First-principles data

zincblende SiC, substitutional H on the C site (H(C)), +1 charge state, H relaxes to an interstitial-like position next to the vacated site, phonon scattering by free carriers not included | HSE06 (partly with r2SCAN force constants) + T-matrix and Boltzmann transport (remark: the same calculation in r2SCAN missed its lab check on dopants that give free carriers; the defect's scattering is probably a little low; may not be converged in the phonon mesh; rough, as it's largely extrapolated to long waves; from a small supercell, whose images affect the defect strongly) | lattice part of the thermal conductivity at 300 K with 1 × 10²¹ defects per cm³ 62.8 W m-1 K-1